First-principles data

Q: What does DFT-r2SCAN give for W at the coincidence-site interface formed by Ru(0001) and wurtzite-type AlN(0001̄) with N termination (0.76 nm² of interface per solute atom, surface cell ratio 4:3, relative rotation 30°, residual AlN strain 0.5% / 0.5%) (remark: this method missed its lab check; an idealized interface, with no sites tried inside the AlN; includes a transfer of charge that parted faces wouldn't have)?
A: The Rice-Wang strengthening energy per solute atom (positive = strengthening, negative = embrittling), solute remaining on the AlN surface is -0.87 eV and the change in interfacial work of separation ΔW_sep per area, solute on the AlN side after fracture is -0.18 J/m².

Q: What does RPBE give for the H interstitial (Hᵢ) in Au (most stable configuration on the diffusion path) (remark: the same calculation in PBEsol missed its lab check)?
A: The relaxation volume ΔV_rel is 5.1 Å^3.

Q: What does ωB97X-D3(BJ) give for gaseous Al(OiPr)2⁺ (singlet, rearranged, cation of: diisopropoxoaluminium)?
A: The zero-point energy E_ZP is 5.387 eV.

Q: What does r²SCAN ΔSCF on r²SCAN+rVV10 geometries give for a surface Al atom (bonded to F and 4 O, and to S of the adsorbate; 1.8 Å below the adsorbate-free surface's top heavy atom) beside intact adsorbed H2S on a-Al₂O₃ (7.2 F/nm²) (surface coverage 0.90 nm⁻²) (remark: its lab check passed, but had no case like this; one small patch, and a learned potential made the glass; the surface is metastable, as it has a lower form; a bond of the surface opens)?
A: The binding energy offset of the aluminum 2p3/2 photoemission peak from the substrate's own peak is 0.56 eV, the initial-state contribution to the Al 2p3/2 core-level shift relative to the substrate peak is 0.55 eV and the ΔBE_final(Al 2p3/2) vs. substrate peak is 0.01 eV.

Task: estimate the PBEsol on HSE06 geometries result for the complex formed by Mg on the Ga site and a N-site vacancy (MgGa–VN) in Ga1 N1 (charge +1, spin 1/2, about Cs symmetry, nucleus: Ga with 4 N at 1.93 to 2.00 Å, 6.25 Å from the atom with the most spin) (remark: this charge is never the stable one).
Answer: C_Q(⁶⁹Ga) 14.6 MHz and N↑ − N↓ in the atom's Voronoi cell 0.004 electrons

Q: What does rev-vdW-DF2 give for atomic Cl adsorbed on Al/Co-terminated CoAl(110) (remark: this method missed its lab check on binding energies)?
A: The ΔG_ads (harmonic approximation, 200 °C, 10 Pa) is -2.81 eV, the ΔG_ads (harmonic approximation, 300 °C, 10 Pa) is -2.60 eV and the ΔG_ads (harmonic approximation, 400 °C, 10 Pa) is -2.39 eV.

Q: What does ωB97M-V/SMD//B3LYP-D4 with no outer waters give for [Ni(C₂O₄)(OH)(H₂O)₃]⁻ in aqueous solution (octahedral, triplet, ligand bound by 2 carboxyl O; ligand, in any protonation state: oxalate)?
A: The min. Wiberg BO for Ni–O(carboxyl) is 0.17, the highest Ni–O(carboxyl) Wiberg bond order is 0.18, the WBI of the Ni–O(hydroxide) bond is 0.27, the smallest Wiberg bond order among the Ni–OH2 bonds is 0.13 and the maximum Ni–OH₂ Wiberg bond index is 0.14.

Q: What does PBEsol on HSE06 geometries give for the model's 6 Ge atoms bonded to four Si in the Si0.75Ge0.25 in a stack of HfO2/SiO2 on Si0.75Ge0.25(001) strained to Si (remark: atoms' shifts narrowly missed their lab check; one small model of the interface; the alloy is an ordered stand-in)?
A: The mean initial-state Ge 2p binding energy shift relative to the average in the Si₀.₇₅Ge₀.₂₅ interior is -0.06 eV, the lowest value of the initial-state Ge 2p core-level shift (CLS) with the mean line inside the Si₀.₇₅Ge₀.₂₅ set to zero is -0.20 eV and the highest initial-state contribution to the Ge 2p XPS shift from the mean line inside the Si₀.₇₅Ge₀.₂₅ is 0.03 eV.

Task: estimate the r²SCAN+rVV10//rev-vdW-DF2 result for star-C4 adsorbed on Rh(111) (star-C4: three bare carbon atoms around a fourth) (remark: the same calculation in rev-vdW-DF2 missed its lab check; the slab's lower magnetic state isn't used).
Answer: formation energy referenced to gas-phase CH₄ and H₂ 7.76 eV

Task: estimate the RPBE//rev-vdW-DF2 result for the reaction Al(CH3CH(CH2)CH3)2(CH3CH(CH3)O)* → Al(CH3CH(CH2)CH3)(CH3CH(CH3)O)* + CH3CH(CH2)CH3* on Al-terminated Al3Ti(110) (remark: this method puts whole depositions too far uphill).
Answer: ΔE of reaction with adsorbates at infinite separation -0.43 eV

Q: What does scalar-relativistic Hartree-Fock give for the N + Os system (two neutral atoms in free space) (state: lowest found, energy reference: free atoms) (remark: not checked against measurements; lacks spin-orbit coupling, which matters here)?
A: The two-body interaction energy at 1.4 Å separation is 2.127 eV and the two-body interaction energy at 1.5 Å separation is 0.656 eV.

Task: estimate the DFT-r2SCAN result for an O vacancy plus added NH near the interface between amorphous Al₂O₃ and the amorphous InGa₃Zn₂O₈ beneath it (0.3 angstroms inside the InGa₃Zn₂O₈ (amorphous) from interface 1) (remark: one site in one model; includes a wider rearrangement of the stack; a lower structure may be missing; not checked against measurements).
Answer: energy released on attaching a gas-phase NH radical with E_F midway between the VBM and CBM of amorphous InGa₃Zn₂O₈ 2.79 eV and NH binding energy E_b (vs. free radical, E_F at the a-InGa₃Zn₂O₈ CBM, positive = bound) 4.50 eV

Q: What does ωB97M-V/SMD//B3LYP-D4 with 12 explicit outer waters give for the aqueous half-reaction [Cu(NH2OH)2(H2O)4]²⁺ + e⁻ ⇌ [Cu(NH2OH)2]⁺ + 4 H2O (ligand, in any protonation state: hydroxylamine) (remark: the method's mean absolute error on like measurements is 0.19 V)?
A: The standard electrode potential relative to the standard hydrogen electrode (SHE) is 0.23 V.

Task: estimate the transition-state theory on rev-vdW-DF2//r²SCAN+rVV10 result for the reaction Hf(NEtMe)4 → C12H31HfN4* + H* (by C-H scission; Hf(NEtMe)4 = tetrakis(ethylmethylamido)hafnium) at a full inhibitor layer of butylphosphonic acid (bound by BuPO3H2 → PC4H10O3* + ½ H2; 5.4 per nm²) on clean tungsten (110) surface (in-plane cell area 1.48 nm², pressure of the gas 10 Pa) (remark: not checked against measurements; from a constrained structure, not a true saddle; the final products' energy is unknown; with estimated vibrations).
Answer: log10 of the net rate per site in s⁻¹ at 150 °C, ignoring competing reactions -95.6, log10 of the net rate per site in s⁻¹ at 250 °C, ignoring competing reactions -78.7 and log10 of the net rate per site in s⁻¹ at 350 °C, ignoring competing reactions -67.2

Task: estimate the HSE06 on r²SCAN geometries result for an O atom (bonded to 3 Ga; to 4 Ga without the defect; 2.27 Å from the defect) at an O vacancy holding one H (charge +1; as H on metal; the missing O was bonded to 3 Ga; nearest metals Ga at 2.0 Å, Ga at 2.4 Å, Ga at 2.5 Å, Ga at 3.1 Å and Zn at 3.5 Å) in amorphous Ga-Zn oxide (Ga:Zn = 5:1) (remark: such values missed their lab check; a learned potential made the glass).
Answer: electric quadrupole coupling constant C_Q of the O-17 nucleus 5.39 MHz

Q: What does ωB97X-D3(BJ) give for the reactant adduct in the vapor-phase ligand-exchange step AlF₃ + SiH₂I₂ → AlF₂I + SiH₂FI (multiplicity: singlet)?
A: The length of the Al–F bond that is cleaved in the reaction is 1.67 Å, the Mayer bond order of the Al–F bond broken in the reaction is 0.99, the length of the Si–I bond that is cleaved in the reaction is 2.47 Å, the Mayer bond order of the Si–I bond broken in the reaction is 0.99, the distance between the Al and I atoms that become bonded in the reaction is 2.71 Å and the Mayer bond order for the aluminum–iodine bond established in the course of the reaction is 0.49.

Task: estimate the DFT-PBEsol result for Mg-doped wurtzite ZnO with Mg on 66.7% of cation sites (zero external stress, random alloy modelled by one Mg₃₂Zn₁₆O₄₈ SQS) (remark: not checked against measurements).
Answer: kt² 19.1 %

Task: estimate the r²SCAN ΔSCF on r²SCAN+rVV10 geometries result for an N atom (in C4H14N3Ti; bonded to 2 C and Ti; accepting an H bond from N; one of 2 alike) of the adsorbed product of the step N-Ti(NMe2)3* + NH3 → N-Ti(NH2)(NMe2)2* + HNMe2 (earlier: Ti(NMe2)4 binds at N-H and loses NMe2 as HNMe2) on Si₃N₄(0001) (β phase, NH₂: 6.0 nm⁻², NH: 6.0 nm⁻²) (surface coverage 0.67 nm⁻²) (remark: its lab check passed, but had no case like this; the product may have lower forms).
Answer: N 1s XPS binding energy referred to the vacuum level of the surface before adsorption and calibrated to a single measured peak 402.03 eV, binding energy offset of the nitrogen 1s photoemission peak from the substrate's own peak 1.61 eV, initial-state contribution to the N 1s core-level shift relative to the substrate peak 1.41 eV and ΔBE_final(N 1s) vs. substrate peak 0.20 eV

Task: estimate the RPBE on r²SCAN+rVV10 geometries result for one Sn atom on substrate-free monolayer 1H-WS₂ with a W-centred vacancy including three of its first-shell S atoms (cut from the top face) (remark: not checked against measurements; leaving the opening costs more).
Answer: penetration barrier from above, relative to the landing site 0.84 eV and E_b(bottom→top) through the sheet, referenced to the landing site 1.01 eV

Q: What does HSE06 on r²SCAN geometries give for an O atom (bonded to 3 In and 1 Zn at 1.98 to 2.25 Å) in low-density a-InGaZnO₄ model with ρ = 5.53 g·cm⁻³ (defect-free quenched configuration #5) (remark: such values missed their lab check; a learned potential made the glass)?
A: The electric quadrupole coupling constant C_Q of the O-17 nucleus is 1.64 MHz.

Task: estimate the PBE0-D3(BJ) result for the gas-phase reaction BH3(OMe2) → BH3 + Me2O.
Answer: d(B-O) to the leaving ligand in the reactant 1.630 Å, total Wiberg-Mayer bond order to the leaving ligand 0.60, relaxed force constant (1/compliance constant) of the scissile bond 141 N/m, net charge on the dissociating ligand in the undissociated reactant from Bader analysis 0.04 e and D_e (frozen fragment geometries) 148 kJ mol⁻¹

Task: estimate the HISS result for an O vacancy in amorphous Ga2O3 (remark: a learned potential made the glass; leaves out levels buried in the valence band).
Answer: σ of the occupied KS defect level over sites, charge 0 0.42 eV

Q: What does rev-vdW-DF2 give for O(ads) on the (Al,Sc)-terminated (111) face of Al₃Sc (oxygen in the energetically favored site, area density 1.1 nm⁻²)?
A: The wavenumber ν̃ of the lowest of three localised oxygen vibrations in a static lattice is 379 cm⁻¹, the intermediate frequency among the three frozen-host vibrational modes of the oxygen atom is 414 cm⁻¹ and the largest of the three oxygen vibration frequencies in the rigid-lattice approximation is 470 cm⁻¹.

Q: What does harmonic transition-state theory on RPBE//rev-vdW-DF2 give for the reaction Co(iPr-amd)2* → Co(iPr-amd)* + iPr-amd* on Si-terminated CoSi2(111) (iPr-amd: N,N'-diisopropylacetamidinate) (remark: may be bound too weakly, as this method favours another spin; the barrier may be far too high, as the path may not begin at the reactant's lowest pose; DFT didn't follow the whole path; the reactant is unbound in this method, so this means little)?
A: The log10(k_f/s⁻¹) at 200 °C is 7.6, the log10(k_f/s⁻¹) at 300 °C is 8.7 and the log10(k_f/s⁻¹) at 400 °C is 9.5.